Crystal, Symmetry, Functional, Result
monoclinic lanthanum nickel germanide (La2NiGe), "P2_1/m, no. 11", r2SCAN, ε2^inter(0.5 eV) 54; ε2^inter(0.75 eV) 33; ε2^inter(1 eV) 28; ε2^inter(1.25 eV) 23; ε2^inter(1.5 eV) 21; ε2^inter(2 eV) 16
orthorhombic yttrium platinum oxide (YPt3O6), "Cmmm, no. 65", r2SCAN, ρ × λ (worst axis) 119 ×10⁻¹⁶ Ω m²; spin polarization of the current 34 %